Calculated properties

monoclinic Fe₇Ni₃ (C2/m) was studied in DFT (r2SCAN), where its C11 equals 259 GPa, its C12 equals 172 GPa, its C13 equals 125 GPa, its C22 equals 216 GPa, its C23 equals 175 GPa and its C33 equals 255 GPa. Within r2SCAN+rVV10, Sc4Te4Se (C2/m) is found to have a C46 of -6.5 GPa. Within DFT (r2SCAN), cubic MoSBr (F4̄3m) is found to have a C11 of 95.6 GPa, a C12 of 39.8 GPa and a C44 of 43.9 GPa. Within DFT (r2SCAN), monoclinic Ti₄RhIr (C2/m) is found to have a C46 of 6.2 GPa. orthorhombic Sr₃P₄ (Fdd2) was studied in r2SCAN+rVV10, where its C11 equals 86.5 GPa, its C12 equals 29.3 GPa, its C13 equals 24.1 GPa, its C22 equals 82.4 GPa, its C23 equals 31.3 GPa and its C33 equals 94.3 GPa. orthorhombic YbPtZn (Pnma) was studied in DFT (r2SCAN), where its C44 equals 51.4 GPa, its C55 equals 30.8 GPa and its C66 equals 33.7 GPa. Within DFT (r2SCAN), Rh2Ta9S6 (P-62m) is found to have a C11 of 195 GPa, a C12 of 113 GPa, a C13 of 102 GPa, a C33 of 212 GPa and a C44 of 67.0 GPa. orthorhombic Sr₂Pd₃AsP₂ (Immm) was studied in DFT (r2SCAN), where its C11 equals 161 GPa, its C12 equals 57.2 GPa, its C13 equals 79.5 GPa, its C22 equals 131 GPa, its C23 equals 60.3 GPa and its C33 equals 176 GPa. trigonal LaMgRh₂Ga₂ (P3̄m1) was studied in DFT (r2SCAN), where its C11 equals 190 GPa, its C12 equals 79.4 GPa, its C13 equals 64.2 GPa, its C33 equals 135 GPa, its C44 equals 44.0 GPa and its C14 equals 21.6 GPa. monoclinic SrV₄O₁₀ (Cm) was studied in r2SCAN+U, where its C44 equals 51.9 GPa, its C55 equals 35.4 GPa, its C66 equals 56.4 GPa, its C15 equals 0.5 GPa, its C25 equals -3.4 GPa and its C35 equals 6.9 GPa. Within DFT (r2SCAN), tetragonal Zr₆TiNb (I4/mmm) is found to have a C11 of 116 GPa, a C12 of 78.3 GPa, a C13 of 76.9 GPa, a C33 of 100 GPa, a C44 of 34.3 GPa and a C66 of 13.8 GPa. trigonal MgO (P3m1) was studied in DFT (r2SCAN), where its C11 equals 202 GPa, its C12 equals 105 GPa, its C13 equals 83.6 GPa, its C33 equals 185 GPa, its C44 equals 53.8 GPa and its C14 equals -0.1 GPa. triclinic Ca₃GeSi₂O₉ (P1̄) was studied in DFT (r2SCAN), where its C11 equals 178 GPa, its C12 equals 51.7 GPa, its C13 equals 52.5 GPa, its C22 equals 186 GPa, its C23 equals 68.8 GPa and its C33 equals 161 GPa. Within DFT (r2SCAN), orthorhombic CaMg₅Pd₂ (Immm) is found to have a C44 of 12.5 GPa, a C55 of 30.7 GPa and a C66 of 31.3 GPa. ErMgPd (P-62m) was studied in DFT (r2SCAN), where its C11 equals 104 GPa, its C12 equals 65.8 GPa, its C13 equals 69.7 GPa, its C33 equals 98.6 GPa and its C44 equals 25.4 GPa. monoclinic BaLaTe₄ (C2/m) was studied in r2SCAN+rVV10, where its C46 equals -2.0 GPa. monoclinic La₃Zn₃Al (C2/m) was studied in DFT (r2SCAN), where its C44 equals 33.2 GPa, its C55 equals 3.2 GPa, its C66 equals 19.2 GPa, its C15 equals -5.1 GPa, its C25 equals -1.6 GPa and its C35 equals 2.6 GPa. Within r2SCAN+rVV10, orthorhombic Ba₂NiZrS₅ (Cmc2₁) is found to have a C44 of 15.2 GPa, a C55 of 36.0 GPa and a C66 of 33.5 GPa. Within DFT (r2SCAN), hexagonal NdZn₅ (P6/mmm) is found to have a C11 of 129 GPa, a C12 of 70.4 GPa, a C13 of 54.2 GPa, a C33 of 172 GPa and a C44 of 65.4 GPa. trigonal RbFe(SO₄)₂ (P3̄) was studied in r2SCAN+U, where its C11 equals 80.2 GPa, its C12 equals 5.6 GPa, its C13 equals 16.1 GPa, its C33 equals 32.1 GPa, its C44 equals 21.5 GPa and its C14 equals -0.8 GPa. Sc2HfNi3 (Cmmm) was studied in DFT (r2SCAN), where its C11 equals 196 GPa, its C12 equals 105 GPa, its C13 equals 95.2 GPa, its C22 equals 157 GPa, its C23 equals 85.6 GPa and its C33 equals 200 GPa. orthorhombic Ti₄FeRu (Amm2) was studied in DFT (r2SCAN), where its C11 equals 255 GPa, its C12 equals 72.5 GPa, its C13 equals 104 GPa, its C22 equals 265 GPa, its C23 equals 84.1 GPa and its C33 equals 259 GPa. MgGa2S4 (I-4) was studied in DFT (r2SCAN), where its C16 equals -2.7 GPa. C8H8AgN3O3 (P-1) was studied in r2SCAN+rVV10, where its C11 equals 24.0 GPa, its C12 equals 11.1 GPa, its C13 equals 19.1 GPa, its C22 equals 38.3 GPa, its C23 equals 24.9 GPa and its C33 equals 50.2 GPa.